DFT results

triclinic ZrS2IBr (P-1) was studied in TM, where its electron band mass equals 2.17 m_0.
Within PBEsol+U, triclinic Zn3AsPO8 (P1) is found to have an electron band mass of 0.38 m_0.
A 2D sheet of rhombohedral Te2Se (R3m) (thickness of 2 layers) was studied in r2SCAN+D3(BJ), where its electron band mass equals 0.11 m_0.
Within r2SCAN+D3(BJ), a 2D sheet of monoclinic SnKFBr2 (P2_1/m) (thickness of 2 layers) is found to have an electron band mass of 0.54 m_0.